{"compound": "interstitial O atom in the vicinity of the a-HfO2/a-InGaZn4O7 interface", "system": "3.3 Å into the amorphous InGaZn4O7 from interface 1, bonded to 1 O + 2 Zn at charge 0, bonded to 1 Hf + 3 Zn at charge -2", "method": "HSE06", "remark": "one site in one model; a metastable level; includes a wider rearrangement of the stack; the defect moves or rebonds away from this site; not converged with the cell's size; its depth differs with its charge; this method missed its lab check", "(-1/-2) charge transition level above the a-InGaZn4O7 VBM [eV]": 1.19, "Ec − E(-1/-2), amorphous InGaZn4O7 [eV]": 1.28, "(-1/-2) charge transition level above the a-HfO2 VBM [eV]": 0.89, "Ec − E(-1/-2), amorphous HfO2 [eV]": 4.66}
{"compound": "an O vacancy near the interface of amorphous Al2O3 on amorphous InGaZn4O7", "system": "1.0 Å into the amorphous InGaZn4O7 from interface 1", "method": "TASK", "remark": "one site in one model; a metastable level in HSE06; the glass itself may hold the carrier; the same calculation in HSE06 missed its lab check", "(+1/0) charge transition level above the a-InGaZn4O7 VBM [eV]": 1.42}